Simulation summary

formula & space group & theory & absorptive part of the interband relative permittivity at 0.5 eV & absorptive part of the interband relative permittivity at 0.75 eV & absorptive part of the interband relative permittivity at 1 eV & absorptive part of the interband relative permittivity at 1.25 eV & absorptive part of the interband relative permittivity at 1.5 eV & absorptive part of the interband relative permittivity at 2 eV \\
\hline
Sc$_{2}$MgAu$_{2}$Zn$_{2}$Al & No. 115 & r2SCAN & 17 & 32 & 40 & 35 & 27 & 13 \\